{"compound": "beta-Si3N4", "space_group": "P63/m", "system": "interstitial Ir, charge -3, atom: Si with 4 N at 1.80 to 1.83 Å and 1 Ir at 2.33 Å, 2.3 Å from the defect", "method": "HSE06 ΔSCF on r2SCAN geometries", "remark": "such values missed their lab check; the frozen core may make Si's shifts 10 to 20% too large", "Si 2p core-level shift (CLS) referenced to the ideal bulk crystal [eV]": -2.56}
{"compound": "amorphous In-Ga-Zn oxide (In:Ga:Zn = 2:3:1)", "system": "Ga atom (bonded to 4 O; 3.54 Å from the defect) at an O vacancy holding one H (charge -1; as H on metal; the missing O was bonded to 1 In, 2 Ga and 1 Zn; nearest metals In at 1.6 Å, Ga at 2.0 Å, Ga at 2.1 Å, Zn at 2.7 Å and Ga at 3.5 Å)", "method": "r2SCAN meta-GGA", "remark": "not checked against measurements; a learned potential made the glass; it may ionize in a larger cell; metals trap two of the electrons, and in HSE06 such forms are almost never as stable as charge +1; without the cell's charged background, about 0.2 eV higher per unit of positive charge; with the core hole its sign may differ", "initial-state chemical shift of the Ga 1s binding energy from its mean in the defect-free film [eV]": -0.50, "initial-state contribution to the Ga 1s binding energy shift, referenced to the same atom with no defect present [eV]": 0.08}
{"compound": "the reaction O3* → O2* + O* on Rh(211) precovered with 2.8 CH2CHCH2 per nm²", "system": "1.07 nm² cell", "method": "harmonic transition-state theory on rev-vdW-DF2", "remark": "this method missed its lab check on clean surfaces' barriers; an adsorbed state may be short-lived; it may split as it lands; the layer rearranges into a higher form than its reference, and a lower one may exist; no saddle, as the path falls straight to the products", "log10 k_fwd (s⁻¹) at 200 °C": 13.0, "log10 k_fwd (s⁻¹) at 300 °C": 13.1, "log10 k_fwd (s⁻¹) at 400 °C": 13.1}
{"compound": "cubic Y2O3", "space_group": "Ia-3", "system": "Bi on Y's site, charge +1, spin 1/2, on the Y site with 6 O at a mean 2.28 Å, about S6 symmetry, nucleus: O with 1 Bi at 2.26 Å and 3 Y at 2.29 to 2.37 Å, 2.26 Å from the atom with the most spin, mean of 6 alike", "method": "HSE06 hybrid DFT", "remark": "this charge is never the stable one", "integrated p spin density inside the atomic PAW sphere [electrons]": 0.104}
{"compound": "the gas-phase ligand exchange Ru(acac)2(CO)2 + Al(CH3)2Cl → Ru(acac)Cl(CO)2 + Al(acac)(CH3)2", "system": "acac: acetylacetonate", "method": "transition-state theory with Eckart tunneling on r2SCAN-D4//ωB97X-D3(BJ) (ωB97X-V for some structures)", "remark": "not checked against measurements; overstated, as the saddle lies below the reactants", "common logarithm of the high-pressure limiting rate coefficient in cm³ molecule⁻¹ s⁻¹ at 100 °C": -11.9, "common logarithm of the high-pressure limiting rate coefficient in cm³ molecule⁻¹ s⁻¹ at 200 °C": -12.8, "common logarithm of the high-pressure limiting rate coefficient in cm³ molecule⁻¹ s⁻¹ at 300 °C": -13.3, "common logarithm of the high-pressure limiting rate coefficient in cm³ molecule⁻¹ s⁻¹ at 400 °C": -13.6}
{"compound": "4H-SiC", "system": "Co_Si defect, polytype 4H, defect charge +1, Si position with 4-fold C coordination at 1.89-1.90 Å", "method": "r2SCAN meta-GGA", "remark": "such values missed their lab check; the frozen core may make Si's shifts 10 to 20% too large", "mean initial-state Si 2p binding energy shift of 11 atoms at 3.1 Å from the defect centre, relative to the pristine crystal [eV]": 0.42}
{"compound": "O-vacancy defect near the interface of an amorphous ZrO2 film on amorphous SiO2", "system": "1.4 Å from interface 2 in a-SiO2, coordinated by 2 Si and 1 Zr", "method": "HISS", "remark": "one site in one model; shallow levels aren't counted", "thermodynamically stable charge state with E_F at the valence band maximum of amorphous ZrO2 [e]": 2, "stable defect charge for the Fermi level at the bottom of the conduction band of amorphous ZrO2 [e]": -1}
{"compound": "amorphous SiO2 with a surface F coverage of 4.1 nm⁻²", "system": "etch step (*O)2SiF2 + ClF3(g) → (*O)SiF3 + *OClF2 (ClF3 breaking the Si-O back bond), cleavage of the 1.61 Å bond of the Si initially coordinated by F at 1.56 and 1.58 Å and O at 1.60 and 1.61 Å, cell area 1.45 nm²", "method": "HSE06-D3(BJ)//r2SCAN+rVV10", "remark": "not checked against measurements; one patch of a glass that a learned potential made; one site of one small amorphous model; the surface is metastable, as it has a lower form", "adsorption energy E_ads before reaction (negative = exothermic) [eV]": -0.37, "energy of reaction (infinitely separated reactants to product) [eV]": -0.11}
{"compound": "the gas-phase dissociative electron attachment e⁻ + ScCp2H → ScCpH⁻ + Cp", "method": "B2GP-PLYP-D3(BJ)//ωB97X-D3(BJ)", "remark": "not checked against measurements; a ground state's spin is unsure", "thermodynamic energy threshold E_thr at 0 K [eV]": 4.33}
{"compound": "the gas-phase dissociative electron attachment e⁻ + GeH3(NEt2) → GeH2(NEt2) + H⁻", "method": "CCSD(T)//ωB97X-D3(BJ)", "remark": "not checked against measurements", "thermodynamic energy threshold E_thr at 0 K [eV]": 2.66}
{"compound": "single interstitial Ta atom in a-Ru80P20", "system": "initially placed in the largest voids and relaxed, averaged over sites", "method": "RPBE on r2SCAN geometries", "remark": "not checked against measurements; a learned potential made the glass", "insertion energy relative to bulk Ta [eV]": -0.28}
{"compound": "bare monoclinic ZrO2(-111)", "system": "ordered monolayer of the thiol C11H24OS (R-SH → RS* + H*, R = 11-hydroxyundecyl, H* on a surface anion)", "method": "rev-vdW-DF2", "remark": "this kind of calculation missed its lab check; at one density or more, protons moved, so the layer isn't quite the equation's product", "energetically most favourable coverage on a per-molecule basis, of 2.25 and 4.51 [molecules/nm²]": 2.25}
{"compound": "splitting of surface-bound WOCl4 into adsorbed WOCl3 and one chlorine adatom on the silicon-terminated (112) face of tetragonal WSi2 precovered with 12.1 oxygen atoms per square nanometer", "system": "cell cross-section 1.24 nm^2", "method": "harmonic transition-state theory on rev-vdW-DF2", "remark": "this method missed its lab check on clean surfaces' barriers; the surface itself rearranges; it may split as it lands; the barrier may be far too high, as the path may not begin at the reactant's lowest pose; the layer rearranges into a higher form than its reference, and a lower one may exist; may include a further rebuilding of the surface; a lower path, on which other bonds change too, may exist", "log10 k_fwd (s⁻¹) at 200 °C": -4.9, "log10 k_fwd (s⁻¹) at 300 °C": -2.0, "log10 k_fwd (s⁻¹) at 400 °C": 0.0}
{"compound": "CH3NCH2CH(CH3)O* → CH3CHCH2NCH3* + O* step on a θ-CuAl2(101) slab with mixed Al/Cu termination", "method": "rev-vdW-DF2", "carbon-oxygen distance in the activated complex (bond being broken) [Å]": 2.06, "absolute value of the transition-state imaginary frequency, frozen slab [cm⁻¹]": 348, "q_Bader(ads) at the TS [e]": -2.07, "zero-point vibrational energy correction to the forward reaction barrier [eV]": -0.11}
{"compound": "CoSi2", "space_group": "No. 225", "system": "random distribution of Cu on the Co sublattice, c = 2.9/100 per lattice site, or 9% relative to Co sites only", "method": "DFT (PBEsol)", "RMS atomic displacement from lattice sites [Å]": 0.04, "largest principal strain against the equal-volume perfect lattice in any cell, good to 2 points [%]": 0.2}
{"compound": "HCOOH* → HCO* + OH* on C6H6/Mo(110) (C6H6 precoverage = 1.7 nm⁻²)", "system": "cell cross-section 1.75 nm^2", "method": "r2SCAN+rVV10//rev-vdW-DF2", "remark": "the same calculation in rev-vdW-DF2 missed its lab check on clean surfaces' barriers", "E_a from the adsorbed reactant [eV]": 0.17, "activation energy of the reverse reaction from the separately adsorbed products [eV]": 1.72}
{"compound": "protolytic elimination of CH4 from Ga(CH3)(NH2)2 + NH3 to form Ga(NH2)3 in the gas phase", "method": "transition-state theory with Eckart tunneling on r2SCAN-D4//ωB97X-D3(BJ)", "remark": "the same calculation in ωB97M-V missed its lab check on rates", "common logarithm of the high-pressure limiting rate coefficient in cm³ molecule⁻¹ s⁻¹ at 100 °C": -25.9, "common logarithm of the high-pressure limiting rate coefficient in cm³ molecule⁻¹ s⁻¹ at 200 °C": -23.4, "common logarithm of the high-pressure limiting rate coefficient in cm³ molecule⁻¹ s⁻¹ at 300 °C": -21.7, "common logarithm of the high-pressure limiting rate coefficient in cm³ molecule⁻¹ s⁻¹ at 400 °C": -20.4}
{"compound": "cuprite Cu2O", "system": "Ar_i defect, at the global minimum of its migration energy profile", "method": "r2SCAN meta-GGA", "remark": "depends on the cell's size; not checked against measurements", "defect relaxation volume for q = 0 [Å^3]": 21.1}
{"compound": "interstitial H in amorphous InGaZnO4", "method": "r2SCAN meta-GGA", "remark": "a learned potential made the glass; the activation energy is too high, to judge by measurements", "σ_Em,LR over samples, from the deepest site, q = +1 [eV]": 0.13}
{"compound": "water-solvated [Pd(CH2N5)(OH)(H2O)2] complex", "system": "square planar, singlet, ligand bound by 1 ring N; ligand, in any protonation state: 5-aminotetrazolate", "method": "B3LYP-D4/C-PCM with no outer waters", "Pd–N_ring bond distance [Å]": 1.992, "Pd–O_OH distance [Å]": 1.979, "d_min(Pd–OH2) [Å]": 2.100, "maximum Pd–O(water) bond length [Å]": 2.107}
{"compound": "hydroxylated m-HfO2(-111) (terminal OH 2.3 nm⁻², bridging OH 2.3 nm⁻²) with 3.1 nm⁻² of OH then replaced by Cl", "system": "one impact of a neutral 25 eV Ar atom, perpendicular incidence, aimed 0.1 Å off the highest Hf atom, path 1.87 Å from O (at the top) and 0.10 Å from Hf (1.0 Å below the top), substrate at 0 K", "method": "r2SCAN molecular dynamics", "remark": "one trajectory, not a mean", "Ar projectile depth at deepest penetration (from the topmost host atom, positive downward) [Å]": -0.54, "nearest approach of the impinging particle to any chlorine atom [Å]": 2.50, "nearest approach of the impinging particle to any hydrogen atom [Å]": 2.28, "nearest approach of the impinging particle to any hafnium atom [Å]": 1.58, "nearest approach of the impinging particle to any oxygen atom [Å]": 2.09}
{"compound": "zinc-blende Si0.5Ge0.5", "system": "Cu_Si defect, atomically ordered alloy, net magnetization 1 μB/cell (q = 0), 0 μB/cell (q = -1)", "method": "HSE06 + one-dimensional multiphonon theory", "remark": "the spin is unsure; a lower electronic state was found; the carrier changes its orbital on the way; from an extrapolated curve; other routes probably dominate; such values missed their lab check badly, and real capture can be far faster", "direct nonradiative multiphonon hole capture cross section at T = 300 K, initial charge state -1 [cm²]": 1.9e-15, "direct nonradiative multiphonon hole capture cross section at T = 150 K, initial charge state -1 [cm²]": 1.2e-16, "direct nonradiative multiphonon hole capture cross section at T = 450 K, initial charge state -1 [cm²]": 6.2e-15, "C_p (300 K, direct multiphonon capture, defect charge q = -1 before capture) [cm³/s]": 3.2e-08, "apparent activation energy E_σ for hole capture at charge -1, from the cross-section near 300 K [eV]": 0.09}
{"compound": "the product complex of the gas-phase protolysis Ni(CH2CHCH2)2 + CH3CH2OH → Ni(CH2CHCH2)(CH3CH2O) + CH3CHCH2", "system": "singlet", "method": "PW6B95-D3(BJ)//ωB97X-D3(BJ)", "remark": "not checked against measurements", "H(298 K) − ΣH(free reactants, 298 K) [kJ mol⁻¹]": -9.5}
{"compound": "wurtzite ZnO", "space_group": "No. 186", "system": "C_O defect, spin-polarized, total moment 3 μB at charge state +1 and 2 μB at charge state 0", "method": "r2SCAN meta-GGA", "remark": "one charge is never the lowest (negative U)", "mass-weighted atomic displacement between the relaxed +1 and 0 charge states [amu^½ Å]": 2.78, "maximum ionic displacement between the +1 and 0 charge states [Å]": 0.14}
{"compound": "pristine (10-10) face of GaN", "system": "ordered monolayer of the carboxylic acid C7H5F9O2 (R-COOH → RCOO* + H*, R = 1H,1H,2H,2H-perfluorohexyl, H* on a surface anion), 2.43 molecules per square nanometre, with 2 in the computational cell", "method": "rev-vdW-DF2", "remark": "this kind of calculation missed its lab check", "monolayer height, measured from the uncoated surface's highest atom to the molecules' highest atom with H omitted [Å]": 7.3}
{"compound": "180° domain wall on (010) in ferroelectric orthorhombic Pca2_1 Hf0.5Zr0.5O2 with Ce substituted for Hf at the wall", "system": "tetragonal pattern unchanged across the wall, polar layers unshifted, cations ordered in alternating planes ⊥ c, charge q = 0, defect position (0, 0, 0) in nonpolar parent-cell coordinates, wall area 53 Å²/defect, non-crossing wall motion (each O stays in its own cation tetrahedron)", "method": "r2SCAN on r2SCAN+rVV10 geometries", "remark": "not checked against measurements; the wall slides freely from some places", "overall activation energy for the domain wall to cross the defect, easier direction [eV]": 0.384, "overall barrier to wall passage through the defect, higher-barrier direction [eV]": 0.405}
{"compound": "first transition state in the aqueous cleavage of the Ge-Ge bond of Ge(OGeH3)(GeH3)2-GeH3 (a cluster model of germanium under its native oxide) by HF", "system": "3 further explicit waters, etchant at 1 mol/L, direct path with no adduct; at this point: Ge-F forms, Ge-Ge breaks and H transfer", "method": "B3LYP-D4/C-PCM", "germanium–germanium separation along the bond to the leaving group [Å]": 3.341, "imag. freq. (abs. value) [cm⁻¹]": 102, "interatomic distance r(Ge-F) for the developing bond [Å]": 1.866, "bond angle between the attacking and departing groups [°]": 173}
{"compound": "non-crystalline In–Ga–Zn oxide with [In]:[Ga]:[Zn] = 3:2:1", "system": "Zn atom (bonded to 4 O; 2.44 Å from the defect) at interstitial H (charge +1; as a hydroxyl; nearest metals Ga at 2.4 Å, Zn at 2.4 Å, Zn at 2.6 Å, In at 2.6 Å and In at 2.7 Å)", "method": "r2SCAN meta-GGA", "remark": "not checked against measurements; a learned potential made the glass; without the cell's charged background, about 0.2 eV higher per unit of positive charge; with the core hole its sign may differ", "initial-state chemical shift of the Zn 1s binding energy from its mean in the defect-free film [eV]": 0.04, "initial-state contribution to the Zn 1s binding energy shift, referenced to the same atom with no defect present [eV]": 0.14}
{"compound": "amorphous In-Ga oxide (In:Ga = 1:5)", "system": "O atom (bonded to 1 In and 2 Ga; 3.99 Å from the defect) at interstitial H (charge -1; as a hydroxyl; nearest metals Ga at 2.6 Å, Ga at 2.7 Å, Ga at 2.8 Å, Ga at 2.9 Å and Ga at 3.0 Å)", "method": "r2SCAN meta-GGA", "remark": "not checked against measurements; a learned potential made the glass; metals trap two of the electrons, and in HSE06 such forms are almost never as stable as charge +1; includes a lasting rearrangement of the glass; without the cell's charged background, about 0.2 eV higher per unit of positive charge; with the core hole its sign may differ", "initial-state chemical shift of the O 1s binding energy from its mean in the defect-free film [eV]": -0.05, "initial-state contribution to the O 1s binding energy shift, referenced to the same atom with no defect present [eV]": -0.13}
{"compound": "aqueous Hf(OH)3-OHf(OH)3 + H2PO4⁻ reaction (Hf–O cleavage, HfO2 cluster model)", "system": "1 M etchant, 3 more waters treated explicitly, bond from the metal to the incoming group forms first", "method": "ωB97M-V/SMD//B3LYP-D4", "remark": "this method missed its lab check; includes the metal's uptake of water; the metal may hold too few waters; forms with a further bridge, which can be much lower, were left out", "reactant-complex free energy at 25 °C, referenced to the free reactants [kJ mol⁻¹]": -96.5, "Gibbs free energy change at 25 °C from the separated reactants to transition state 1 (Hf-O bond-forming step) [kJ mol⁻¹]": -87.3, "ΔG of the intermediate vs. separated reactants (bond intact, new ligand other than H2O on the metal, 25 °C) [kJ mol⁻¹]": -145.6, "ΔG_TS2 (Hf-O breaking + H transfer, T = 25 °C, relative to the free reactants) [kJ mol⁻¹]": -101.9, "Gibbs free energy change from the separated reactants to the product complex at 25 °C [kJ mol⁻¹]": -116.5}
{"compound": "[Mn(C3H2O4)(OH)(H2O)3]⁻ anion in water", "system": "trigonal bipyramidal, sextet, ligand bound by 1 carboxyl O; ligand, in any protonation state: malonate", "method": "ωB97M-V/SMD//B3LYP-D4 with no outer waters", "q_IAO(Mn) [e]": 1.43, "q_IAO(malonate) [e]": -1.67, "hydroxo ligand charge q(OH) from IAO population analysis [e]": -0.79, "mean net charge per inner-sphere water molecule in the intrinsic atomic orbital basis [e]": 0.01, "net atomic charge of the most positive H from IAO population analysis [e]": 0.428, "integrated spin density on Mn": 4.78}
{"compound": "amorphous In-Ga-Zn oxide (In:Ga:Zn = 3:1:1)", "system": "Ga atom (bonded to 4 O; 3.35 Å from the defect) at interstitial H (charge -1; as H on metal; nearest metals In at 1.8 Å, In at 1.9 Å, In at 3.1 Å, In at 3.3 Å and Ga at 3.4 Å)", "method": "HSE06 on r2SCAN geometries", "remark": "such values missed their lab check; a learned potential made the glass; usually not the lowest form at this charge", "C_Q (e²qQ/h) of ⁷¹Ga [MHz]": 13.4}